NaLiMgSi in F-43m by r²SCAN -> volume 18.0 Å³/atom
NaAuBi in P4/nmm, No. 129 by r²SCAN -> volume 25.8 Å³/atom
LuCu2 in Imma, No. 74 by GGA-PBE -> net magnetic moment 0.00 μB/atom
ordered RbIn0.5Ga0.5H2 in Pmma, No. 51 by HSE -> calculated least direct gap 1.01 eV
Au2ICl3 in P3112 by r²SCAN -> density 5.08 g/cm³, energy above competing phases 29 meV/atom, cohesive energy 2.30 eV/atom
Ba3Sn2O5S2 in I4/mmm by HSE -> calculated band gap 1.58 eV
Ag3ReO5 in R-3, No. 148 by r²SCAN -> formation energy -0.86 eV/atom
MnPdAu in I4mm, No. 107 by r²SCAN -> net magnetic moment 0.00 μB/atom